Task: estimate the HISS result for MgHfBi (I4/mmm).
Answer: second-order elastic constant C33 129.5 GPa, second-order elastic constant C44 29.50 GPa and Poisson's ratio from the Hill-averaged bulk and shear moduli 0.283